| crystal | method | remark | reaction energy with each species adsorbed separately [eV] |
|---|---|---|---|
| the reaction Al(C2H5)3* + CuI* → Al(C2H5)3I* + Cu* on Al/Cu-terminated η2-CuAl(001) (axes b < c < a) | r2SCAN+rVV10//rev-vdW-DF2 | this method puts whole depositions too far uphill | 0.90 |